| compound | symmetry | case | theory | remark | result |
|---|---|---|---|---|---|
| rhombohedral AcRhH₆ | R3̄m, rhombohedral | (0001) plane strained biaxially by -3% | HSE06 | - | lowest optical phonon at the zone centre (negative if imaginary) 94.42 cm⁻¹ |
| monoclinic Ga₅P₂AsBi₂ | C2, monoclinic | - | GGA-PBEsol | - | formation energy -0.16 eV/atom |
| CsCdTlCl6 | P312 | - | r²SCAN | without LO-TO splitting | highest zone-center phonon frequency 247 cm-1 |
| CsAuHgTe2 | Cmme | - | sX-LDA | - | calculated band gap 1.38 eV |
| InGaS3 | Cmc21 | -1.5% biaxial strain in the (010) plane | PET-OMat-S+D3(BJ) (machine-learned potential) | without LO-TO splitting | highest zone-center phonon frequency 388 cm-1 |
| orthorhombic Sr₂Bi₂O₇ | Imma, orthorhombic | (010) plane strained biaxially by +1% | GGA-PBEsol | - | lowest optical phonon at the zone centre (negative if imaginary) 46.13 cm⁻¹ |
| trigonal Cs₃NaMoWO₈ | P3m1, trigonal | (0001) plane strained biaxially by -1% | GGA-PBEsol | - | lowest optical phonon at the zone centre (negative if imaginary) 32.28 cm⁻¹; mean electronic relative permittivity 2.937; long-wavelength refractive index (mean over directions) 1.714; birefringence (extraordinary less ordinary index) 0.037 |
| pyrite-type GeN2 | Pa-3 | +0.5% biaxial strain in the (001) plane | SevenNet-l3i5+D3(BJ) (machine-learned potential) | - | energy relative to the unstrained cell 0.726 meV/atom; mean in-plane stress, positive in tension 2.607 GPa |
| monoclinic Zn₃SSe₂ | Cc, monoclinic | - | r²SCAN | - | formation energy -0.89 eV/atom |
| cubic PbWF₆ | Fm3̄m, cubic | - | GGA-PBEsol | doubtful: the average over energy may be far from the value at the Fermi level itself, and can even change the other way | density of states within about 0.2 eV of the Fermi level 1.935 states/eV per atom |
| tetragonal BaAgAl | P4/nmm, tetragonal | constrained to the BaAgSn lattice | HSE06 | - | calculated band gap 0.00 eV |
| trigonal hafnium molybdate | P3̄m1, trigonal | - | r²SCAN+D3(BJ) | - | lowest optical phonon at the zone centre (negative if imaginary) 20.02 cm⁻¹ |